Computed values

Calculations on the first transition state in the aqueous oxidation of the Ge-Si bond of GeH(SiH3)(OH)-SiH3 (a cluster model of SiGe) by H2O2 with HCl (3 further explicit waters, etchant at 1 mol/L, its parts already together, multistep oxidation; at this point: Si-O forms and 2 H transfers) with B3LYP-D4/C-PCM yield a length of the Ge–Si bond to the leaving group of 2.400 Å and an imaginary-mode frequency νi (magnitude) of 666 1/cm.